Computed values

Calculations on monoclinic Hf1 O8 Ti1 Zr2 (P2) (pressurized to 1.5 GPa) with PBE yield a mean electron effective mass of 0.82 m_e.